1. AlMoSi (space group P3212, no. 153), NSP calculation: r2SCAN crystallographic density D_x 5.90 g cm⁻³, E_coh 5.03 eV per atom, total density of states (TDOS) at E_F 0.54 per eV per atom
2. LiNa2BO3 (space group P21/m, no. 11): r2SCAN crystallographic density D_x 1.95 g cm⁻³, E_compound − E_competing phases 47 meV atom⁻¹, E_coh 4.83 eV per atom
3. Mn2Cs2AsN (space group P4mm, no. 99): r2SCAN formation energy per atom -0.4 eV per atom
4. SnCaK2I6 (space group P21/m, no. 11): r2SCAN formation energy per atom -1.4 eV per atom